Compound  Symmetry  Theory  net magnetization [μB per atom]
Mn₃ClF₅  Cmmm  r2SCAN+U  0.00
Mg₈Au₆Al  R-3  r²SCAN  0.00
ScNi3B2  Imma  r²SCAN  0.00
Bi₃Ta₁₂O₃₂(AsO₄)  Cm  r2SCANh  0.00